Computed values

At the r2SCAN ΔSCF on r2SCAN+rVV10 geometries level, a Cl atom (in BCl2; bonded to B; one of 2 alike) of reacted BCl3 (split into BCl2 (on O) and Cl (on Al)) on hydroxylated α-Al2O3(0001), with 5.1 terminal OH and 5.1 bridging OH per nm² (coverage 0.73 per nm²) (remark: its lab check passed, but had no case like this; other products may be lower) shows a Cl 2p3/2 core-level binding energy (CLBE, from the surface's pre-adsorption vacuum level, aligned to one measured peak) of 204.86 eV.
According to r2SCAN on r2SCAN+rVV10 geometries, an O atom (bonded to O and 2 Hf of the surface) of adsorbed atomic O on clean m-HfO2(001) (at a coverage of 0.95/nm²) (remark: the surface is metastable, as it has a lower form) has a ground-state q_Bader(O) of -0.68 e.
At the r2SCAN with a full core hole level, an O atom (neighbours In at 2.17 Å (which has 5 O), In at 2.19 Å (5 O), In at 2.26 Å (4 O), In at 2.32 Å (5 O); 2.41 Å from the defect) at an O vacancy (charge 0; the missing O was bonded to 3 In; nearest metals In at 1.6 Å, In at 1.8 Å, In at 2.3 Å, Ga at 3.6 Å and In at 3.8 Å) in amorphous InGaO_x (In/Ga = 3/1) (convolved with a 1 eV broadening function, energies calibrated on the observed peak of ZnO) (remark: not checked against measurements; a learned potential made the glass) shows an oxygen K-edge photoabsorption cross section at peak 1 of 5 of 1.21 Mb, a peak absorption cross section at the oxygen K edge (2nd peak out of 5) of 0.74 Mb, an absolute height of the 3rd of 5 oxygen K-edge absorption peaks of 0.63 Mb, an O K-edge absorption cross section at the 4th of 5 peaks of 0.38 Mb and an O K-edge absorption cross section at the 5th of 5 peaks of 0.38 Mb.
According to PBE0-D3(BJ)/SMD//B3LYP-D4, the aqueous-phase attack of the HF2⁻ ion that cleaves the Si–N bond of Si(NH2)3-NH2 (a cluster representing silicon nitride) (no further explicit waters, etchant at 1 mol/L, associative path) (remark: this method missed its lab check; with so few waters the separated reactants lie too high, so the etchant seems too reactive) has a Gibbs free energy of the reactant complex relative to the separated reactants at 25 °C of 20.9 kJ/mol, a ΔG of TS1 for Si-F bond formation at 25 °C with respect to the separate reactants of 72.7 kJ/mol, a ΔG of the first intermediate (adduct) vs. separated reactants at 25 °C of 9.5 kJ/mol, a relative free energy at 25 °C of the adduct formed as the second intermediate, with the sum of the isolated reactants set to zero of 10.1 kJ/mol, a Gibbs free energy of TS2 (Si–N bond cleavage) relative to the separated reactants at 25 °C of 35.1 kJ/mol and a free energy of the product complex with respect to the isolated reactants at 25 °C of -28.2 kJ/mol.
At the PBEsol level, an unsupported (111) film with a thickness of 3 nm, made of Ni (Fm-3m) (decomposed using atomic-sphere projections, conduction along [10-1] at 300 K, film of 15 atomic planes) shows a fraction of the ballistic conductance carried by layer 7 from the top of 6.7 % and a fraction of the ballistic conductance carried by layer 8 from the top of 6.7 %.
According to HSE06 on r2SCAN geometries, an In atom (bonded to 5 O; 3.85 Å from the defect) at an O vacancy with one H 2.8 Å away (charge -1; as H on metal; the missing O was bonded to 3 In; the metals nearest to the vacant site are In at 1.5 Å, In at 1.9 Å, In at 2.3 Å, In at 2.8 Å and In at 3.4 Å) in amorphous InZnO_x (In/Zn = 5/1) (remark: such values missed their lab check, which had only other elements; a learned potential made the glass; metals trap two of the electrons, and in HSE06 such forms are almost never as stable as charge +1) has a ¹¹⁵In NMR quadrupolar coupling parameter C_Q of 90 MHz.
According to r2SCAN, a Ga atom (with a share of the trapped electrons; neighbours O at 1.84, 1.93 and 1.98 Å; nearest metal Zn at 2.71 Å; 1.69 Å from the defect) at an O vacancy holding one H (charge -1; as H on metal; the missing O was bonded to 1 In, 1 Ga and 2 Zn; nearest metals Ga at 1.7 Å, Zn at 1.9 Å, In at 2.1 Å, Zn at 2.2 Å and Zn at 3.4 Å) in amorphous InGaZnO4 (cooled at 270 K/ps) (remark: a learned potential made the glass; metals trap two of the electrons, and in HSE06 such forms are almost never as stable as charge +1) has a Δns in the atomic sphere relative to the same atom without the defect of 0.09.
At the optB86b-vdW on r2SCAN geometries level, Ge migration by the vacancy mechanism in Ta2AlC (P63/mmc) (on Al's site, paired with a vacancy of Al) (remark: the same calculation in r2SCAN missed its lab check; diffusion in real samples may be far faster) shows an activation energy of diffusion with equilibrium vacancies, referenced to bulk Al of 3.40 eV.
According to TASK on r2SCAN+rVV10 geometries, the NbN/Al0.86B0.14N/NbN stack in short circuit ((0001)-oriented wurtzite film, N-terminated (111) electrodes) (8-cation-layer film, minority cations ordered in zigzag chains, rocksalt NbN electrodes strained to the film lattice, monodomain) (remark: the same calculation in HSE06 missed its lab check; an electrode reconstructed; an interface reacted) has a conduction-band offset from the electrode Fermi level (P away from the interface) of 4.22 eV, an n-type SBH (polarization into the interface) of 3.30 eV, a φBp at the interface where P points from the electrode into the film of 1.46 eV and a Schottky barrier for holes ΦBp (P toward the contact) of 2.39 eV.
According to LAK ΔSCF on r2SCAN geometries, an O atom (neighbours In at 2.05 Å (which has 7 O), In at 2.09 Å (5 O), Ga at 2.11 Å (5 O), In at 2.14 Å (5 O); 2.52 Å from the defect) at interstitial H (charge -1; as H on metal; nearest metals Ga at 1.6 Å, In at 2.1 Å, In at 2.6 Å, In at 3.2 Å and In at 3.5 Å) in amorphous InGaO_x (In/Ga = 2/1) (remark: not checked against measurements; a learned potential made the glass; usually not the lowest form at this charge; without the cell's charged background, about 0.2 eV higher per unit of positive charge) has an O 1s core-level binding energy shift relative to the O average in the defect-free film of -0.15 eV.
At the HSE06 ΔSCF on r2SCAN geometries level, a Zn atom (neighbours O at 1.92, 1.93 and 1.98 Å; H at 1.75 Å; nearest metal Ga at 2.96 Å; 1.75 Å from the defect) at an O vacancy holding two H (charge 0; as two H on metals; the missing O was bonded to 4 In; nearest metals In at 2.1 Å, In at 2.2 Å, In at 2.4 Å, In at 2.6 Å and In at 3.8 Å) in amorphous 3:1:1 indium-gallium-zinc oxide (remark: not checked against measurements; a learned potential made the glass; the structure isn't a minimum in HSE06) shows a Zn 2p core-level binding energy shift relative to the Zn average in the defect-free film of 0.05 eV.
According to harmonic transition-state theory on optB88-vdW//rev-vdW-DF2, the surface reaction of Cu(1-dimethylamino-2-propoxide)2*, Cu(dmap)2* → Cu(CH3N(CH3)CH2C(CH3)O)(dmap)* + H*, on Al-terminated θ-CuAl2(001) with 2.7 C2H5 per nm² already adsorbed (1.83 nm² cell, dmap: 1-dimethylamino-2-propoxide) (remark: the same calculation in rev-vdW-DF2 missed its lab check on clean surfaces' barriers; may be too fast, as any rise to the separated fragments isn't counted; further bonds break past the saddle) has a decadic logarithm of the reactive sticking coefficient at 300 °C in the absence of blocking by the layer of 0.0.
At the rev-vdW-DF2//r2SCAN+rVV10 level, the etch step (*CH2)2(*O)SiF + HF(g) + NH3(g) → (*CH2)(*O)SiF2 + *CH3 + NH3(g) (HF breaking the Si-C back bond, with NH3 as the proton's relay; CH2 in place of two of the site's O neighbours) on α-cristobalite SiO2(101) with a single-silanol density of 4.9 × 10^14 cm⁻² (A = 1.63 nm² per surface cell) (remark: r2SCAN+rVV10 missed its lab check on barriers; a higher saddle may lie on the way; the saddle covers only a later part of the step) shows a forward activation barrier starting from the adsorbed reactant of 2.06 eV and an apparent activation barrier relative to the separated reactants of 0.51 eV.
At the HISS level, the indium vacancy (V_In) close to the interface of arsenic-terminated In0.5Ga0.5As(001) with Al2O3 (8.4 Å into the In0.5Ga0.5As from interface 2, the lower As-terminated (001) face of In0.5Ga0.5As against Al2O3, at a site bonded to 4 As, Fermi level at the VBM of In0.5Ga0.5As, against tetragonal In) (remark: one site in one model; a broken-symmetry spin state; a hybrid's energy for a metal is a doubtful reference; not checked against measurements) shows a ΔEf, charge state -1 of 4.45 eV.
According to HSE06, Hf on Si's site near the interface of SiO2 on Si(001) (model 3) (at a depth of 1.7 Å in amorphous SiO2 from interface 2, 4-fold coordinated by O) (remark: one site in one model; shallow levels aren't counted) has a Fermi-level-independent charge state within the band gap of Si of 0.00 e.
At the ωB97M-V/SMD//B3LYP-D4 with 12 explicit outer waters level, the aqueous equilibrium [Ir(H2O)6]³⁺ + C3H3N2⁻ ⇌ [Ir(C3H4N2)(OH)(H2O)4]²⁺ + H2O (ligand, in any protonation state: imidazole) (remark: this method missed its lab check; the method's mean absolute error on like measurements is 2.5 log units) shows a log10 of the stability constant at 25 °C of 24.7 and a standard reaction free energy ΔG° at 25 °C of -141.3 kJ/mol.
According to r2SCAN+rVV10, a free-standing (011) film of 8 cation layers cut from polar orthorhombic (Pca21) Hf0.5Zr0.5O2 (polar axis c, Hf and Zr in alternate planes, at -1.5% biaxial strain, with 1 × (OH⁻ added on the positive face and H⁺ added on the negative face) per 36 Å² cell) (remark: not checked against measurements; the bare film is only metastable; sensitive to the arrangement of H) has an ionisation energy minus that of the adsorbate-free film (taken from the bulk valence band edge, mean of both sides) of 0.47 eV.
At the rev-vdW-DF2 level, an ordered monolayer of the aminosilane C12H29NSi (O-H* + R-SiMe2(NMe2) → O-SiMe2R* + HNMe2, R = octyl) on (0001) face of 4H-SiC fully covered with OH, one on each surface Si atom (2.44 molecules per square nanometre, with 1 in the computational cell) (remark: on the hexagonally stacked one of this polytype's two terraces) shows a gauche defect count of the molecular tails of 0 per cell, an avg. no. of bonds to substrate of 1 per molecule and a molecule–substrate bond length d(Si–O) of 1.68 Å.
At the ωB97X-D3(BJ) level, the formation of IrH2(CH3)(CO)3 from IrH(CO)3 and CH4 by gas-phase oxidative addition shows a Hirshfeld charge of Ir in the first reactant of -0.10 e, a R_C–H (reacting bond in reactant 2) of 1.10 Å, a MBO of the reacting C–H bond in reactant 2 of 1.00 and a Hirshfeld charge on C in the second reactant of -0.17 e.
At the RPBE level, Cu diffusion along the (11-22)[1-100] symmetric tilt grain boundary in hcp Ru (remark: the same calculation in r2SCAN missed its lab check) shows an activation energy for diffusion along [1-100] (including any defect formation energy) of 3.76 eV, an activation energy for diffusion along [11-2-3] (including any defect formation energy) of 3.22 eV, an activation energy in the easiest direction minus the bulk value of -1.21 eV and a Qgb,min − Q_bulk + E_seg of -1.45 eV.
According to r2SCAN on HSE06 geometries, Co on Ga's site in zinc-blende GaAs (F-43m) (charge -1, spin 3/2, about Td symmetry, nucleus: As with 4 Ga at 2.45 to 2.46 Å, 10.12 Å from the atom with the most spin, mean of 12 alike) (remark: the isotropic part lacks core polarization; in a test radical the isotropic part was over 25% off the all-electron value) has an isotropic part of the ⁷⁵As hyperfine interaction of 2.32 MHz and an axial hyperfine interaction parameter b for ⁷⁵As (where A∥ = a + 2b) of 0.26 MHz.
At the r2SCAN+rVV10 level, zinc blende AlN with Zn on 25% of the cation sites and Mo on 8.33% of the cation sites (stress-free, one quasi-random Al32Zn12Mo4N48 cell) shows an effective CN of N of 3.8 and a mean bond distance of N to its bonded neighbours of 1.909 Å.
At the RPBE at r2SCAN's lattice level, the complex formed by interstitial O and Ge-site B (O_{i}–B_{Ge}) in zinc-blende SiGe (an ordered alloy, charge -1, Cs symmetry, local vibrational mode: the highest of 11, shared by the defect's B and O) shows a harmonic frequency calculated in the 64-atom host supercell with one k-point of 1157 cm^-1.
At the HSE06 on r2SCAN+rVV10 geometries level, wurtzite Zn0.67Mg0.33O doped with Ti (4.17% of cation sites), charge-compensated by cation vacancies (4.17% of cation sites) (zero stress, one Zn28Mg16Ti2O48 special quasirandom structure (SQS)) (remark: this method missed its lab check) shows a calculated band gap Eg (counting any defect levels) of 3.36 eV.